{"formula": "a-SiO2 surface at a coverage of 4.1 F nm⁻²", "case": "etch step (*O)3SiF + H2O(g) → (*O)2SiF(OH) + *OH (H2O breaking the Si-O back bond), Si site with initial bond lengths Si-F 1.56 Å and Si-O 1.61, 1.62, 1.64 Å, breaking the 1.62 Å bond, 1.45 nm² cell", "xc": "HSE06-D3(BJ)//r²SCAN+rVV10 with a ωB97M-V cluster correction", "remark": "not checked against measurements; one patch of a glass that a learned potential made; one site of one small amorphous model; the surface is metastable, as it has a lower form", "adsorption energy before reaction (negative if bound) [eV]": -0.25, "reaction energy (from the separated reactants to the product) [eV]": -1.02}
{"formula": "hydrogen-covered germanium (110) surface", "case": "reaction GaCl3(g) + H* → GaCl2* + HCl(g) (exchange with a surface group; the two bonds swap partners) at a surface Ge atom, cell cross-section 1.36 nm² parallel to the surface", "xc": "RPBE//r²SCAN+rVV10", "remark": "not checked against measurements", "adsorption energy before reaction (negative if bound) [eV]": 0.05, "reaction energy (from the separated reactants to the separated products) [eV]": 0.38, "reaction energy (from the separated reactants to the adsorbed products, before desorption) [eV]": 0.54, "desorption energy of the gaseous product [eV]": -0.16}
{"formula": "β-phase Si3N4(0001) at coverages of 6.0 NH2 nm⁻² and 6.0 NH nm⁻²", "case": "reaction N-H* + AlH3(NEtMe2) → N-AlH2(NEtMe2)* + H2 (first ligand exchange), calculated in a cell of 1.50 square nanometers", "xc": "HSE06-D3(BJ)//r²SCAN+rVV10 with a ωB97M-V cluster correction", "remark": "not checked against measurements", "adsorption energy before reaction (negative if bound) [eV]": -0.89, "reaction energy (from the separated reactants to the separated products) [eV]": -1.14, "reaction energy (from the separated reactants to the adsorbed products, before desorption) [eV]": -0.90}
{"formula": "H-terminated Si(111) (one H per surface Si atom)", "case": "etch step I2(g) → I (on a further Si) + I (on a further Si), with the surface's Si-Si parted, and Si-H formed (the first reaction of I2 near the Si-Si back bond of (*Si)3SiI), computational cell spanning 1.15 nm² in the surface plane", "xc": "HSE06-D3(BJ)//r²SCAN+rVV10", "remark": "not checked against measurements", "adsorption energy before reaction (negative if bound) [eV]": -0.49, "reaction energy (from the separated reactants to the product) [eV]": 0.12}